Computed values

crystal; space group; theory; formation energy referenced to the F4̄3m phases of BaSrSi and BaSrGe [meV/atom]
Ba2Sr2SiGe; P-4m2; hybrid DFT (HSE06); 0.102